First-principles data

- WVSe$_2$Te$_2$ (No. 187), using the WMoSe$_2$Te$_2$ cell parameters: rev-vdW-DF2 ⟨d$_{NN}$⟩ 2.624 Å, average V-site bond length (6 nearest neighbors) 2.522 Å
- delafossite CuInO2 (R-3m), -3% uniaxial strain along [0001], other dimensions held: PBE ⟨d$_{NN}$⟩ 1.909 Å, min. Cu–1NN distance 1.815 Å, longest Cu bond length in the first coordination shell 1.815 Å
- Mg$_3$CdZn$_4$O$_8$ (No. 6), +2.4% biaxial strain parallel to (001), zero out-of-plane strain: r2SCAN ⟨d$_{NN}$⟩ 2.007 Å, min. Cd–1NN distance 2.192 Å, longest Cd bond length in the first coordination shell 2.266 Å
- Ni$_3$Sn$_2$Sb$_2$ (No. 12), +2% biaxial strain parallel to (001), zero out-of-plane strain: PBE ⟨d$_{NN}$⟩ 2.635 Å, min. Sn–1NN distance 2.683 Å, longest Sn bond length in the first coordination shell 3.032 Å
- FePd$_3$ (No. 221), using the FeCo$_3$ cell parameters: PBE ⟨d$_{NN}$⟩ 2.505 Å, average Pd-site bond length (12 nearest neighbors) 2.505 Å
- WRuO$_4$ (No. 113), +3% biaxial strain parallel to (001), zero out-of-plane strain: PBEsol ⟨d$_{NN}$⟩ 1.972 Å, min. O–1NN distance 1.913 Å, longest O bond length in the first coordination shell 2.106 Å
- W2AlC (P63/mmc), on the lattice of V2AlC: r2SCAN ⟨d$_{NN}$⟩ 2.220 Å, average W-site bond length (3 nearest neighbors) 2.086 Å
- Se (No. 152), +1.5% biaxial strain parallel to (0001), zero out-of-plane strain: PBE+D3(BJ) ⟨d$_{NN}$⟩ 2.439 Å, min. Se–1NN distance 2.439 Å, longest Se bond length in the first coordination shell 2.439 Å
- Mg2HgS3 (P3m1), on the lattice of Cd2HgS3: PBEsol ⟨d$_{NN}$⟩ 2.517 Å, average Mg-site bond length (4 nearest neighbors) 2.510 Å
- Sb$_2$GeO$_5$ (No. 36), under +0.75% shear between [100] and [001]: PBEsol ⟨d$_{NN}$⟩ 1.892 Å, min. O–1NN distance 1.765 Å, longest O bond length in the first coordination shell 2.321 Å
- La$_3$Sc (No. 44), uniaxial ε_[010] = +2.4%, ε$_⊥$ = 0: r2SCAN ⟨d$_{NN}$⟩ 3.520 Å, min. Sc–1NN distance 3.499 Å, longest Sc bond length in the first coordination shell 3.891 Å
- Ni$_4$Bi$_3$Sb (No. 187), using the Pd$_4$Bi$_3$Sb cell parameters: PBEsol ⟨d$_{NN}$⟩ 2.741 Å, average Ni-site bond length (8 nearest neighbors) 2.814 Å
- NbTi$_2$MoN$_4$ (No. 123), using the HfTi$_2$MoN$_4$ cell parameters: PBEsol ⟨d$_{NN}$⟩ 2.133 Å, average Nb-site bond length (6 nearest neighbors) 2.161 Å
- CrP (No. 194), using the CrAs cell parameters: PBE ⟨d$_{NN}$⟩ 2.533 Å, average P-site bond length (6 nearest neighbors) 2.533 Å
- Ge$_2$BiSbTe$_5$ (No. 160), -1.5% biaxial strain parallel to (0001), zero out-of-plane strain: rev-vdW-DF2 ⟨d$_{NN}$⟩ 2.955 Å, min. Ge–1NN distance 2.818 Å, longest Ge bond length in the first coordination shell 2.827 Å
- SrAl$_2$TiO$_6$ (No. 123), using the SrAl$_2$HfO$_6$ cell parameters: r2SCAN ⟨d$_{NN}$⟩ 1.967 Å, average Ti-site bond length (12 nearest neighbors) 2.483 Å
- MnSiSb$_2$ (No. 156), +3% biaxial strain parallel to (0001), zero out-of-plane strain: LDA ⟨d$_{NN}$⟩ 2.596 Å, min. Mn–1NN distance 2.579 Å, longest Mn bond length in the first coordination shell 2.604 Å
- Li$_2$NbBiO$_6$ (No. 146), +3.6% biaxial strain parallel to (0001), zero out-of-plane strain: PBEsol ⟨d$_{NN}$⟩ 1.992 Å, min. Nb–1NN distance 1.853 Å, longest Nb bond length in the first coordination shell 1.888 Å
- NbVGa6 (C2/m), +4.5% shear strain between [100] and [010]: LDA ⟨d$_{NN}$⟩ 2.572 Å, min. Ga–1NN distance 2.542 Å, longest Ga bond length in the first coordination shell 2.886 Å
- Ga4PAsSb2 (R3m), on the lattice of In4PAsSb2: PBEsol ⟨d$_{NN}$⟩ 2.641 Å, average Ga-site bond length (4 nearest neighbors) 2.712 Å
- Fe$_3$CoMn$_3$ (No. 8), +1% biaxial strain parallel to (100), zero out-of-plane strain: PBEsol (remark: doubtful) ⟨d$_{NN}$⟩ 2.413 Å, min. Mn–1NN distance 2.412 Å, longest Mn bond length in the first coordination shell 2.461 Å
- PtCu$_4$ (No. 166), +1.5% biaxial strain parallel to (0001), zero out-of-plane strain: r2SCAN ⟨d$_{NN}$⟩ 2.556 Å, min. Cu–1NN distance 2.526 Å, longest Cu bond length in the first coordination shell 2.687 Å
- TiCuAl (I4mm), on the lattice of NiCuAl: PBEsol ⟨d$_{NN}$⟩ 2.431 Å, average Ti-site bond length (14 nearest neighbors) 2.659 Å
- K$_2$ReCl$_3$Br$_3$ (No. 160), under +1.5% shear between [0001] and [1$\bar{1}$00]: PBE ⟨d$_{NN}$⟩ 2.697 Å, min. Re–1NN distance 2.372 Å, longest Re bond length in the first coordination shell 2.531 Å
- HfTa$_4$C$_5$ (No. 166), +1% biaxial strain parallel to (0001), zero out-of-plane strain: PBEsol ⟨d$_{NN}$⟩ 2.242 Å, min. C–1NN distance 2.229 Å, longest C bond length in the first coordination shell 2.292 Å
- Cr$_3$Se$_4$, free-standing 2D crystal, uniaxially strained by -1% along a shortest lattice vector: PBEsol ⟨d$_{NN}$⟩ 2.495 Å, height difference Δz between the highest and lowest atoms 9.068 Å, min. Se–1NN distance 2.431 Å, longest Se bond length in the first coordination shell 2.677 Å, in-plane lateral strain 0.249 %
- VSeTe, sheet, +0.75% uniaxial strain in its plane, at right angles to a shortest lattice vector: PBEsol ⟨d$_{NN}$⟩ 2.540 Å, height difference Δz between the highest and lowest atoms 3.316 Å, min. V–1NN distance 2.463 Å, longest V bond length in the first coordination shell 2.700 Å, in-plane lateral strain -0.242 %
- Fe$_3$Co$_4$Ni$_5$ (No. 10), under +4.5% shear between [001] and [010]: PBEsol ⟨d$_{NN}$⟩ 2.398 Å, min. Co–1NN distance 2.397 Å, longest Co bond length in the first coordination shell 2.514 Å
- B1 KF, +2.4% biaxial strain parallel to (001), zero out-of-plane strain: r2SCAN ⟨d$_{NN}$⟩ 2.658 Å, min. F–1NN distance 2.658 Å, longest F bond length in the first coordination shell 2.722 Å
- lonsdaleite Si, uniaxial ε_[1$\bar{1}$00] = +2.4%, ε$_⊥$ = 0: PBEsol ⟨d$_{NN}$⟩ 2.365 Å, min. Si–1NN distance 2.365 Å, longest Si bond length in the first coordination shell 2.381 Å
- PdNiSi$_2$ (No. 31), using the PdNiGe$_2$ cell parameters: PBEsol ⟨d$_{NN}$⟩ 2.392 Å, average Si-site bond length (8 nearest neighbors) 2.577 Å
- W$_5$MoN$_6$ (No. 25), under +1.5% shear between [010] and [001]: PBE ⟨d$_{NN}$⟩ 2.165 Å, min. Mo–1NN distance 2.224 Å, longest Mo bond length in the first coordination shell 2.395 Å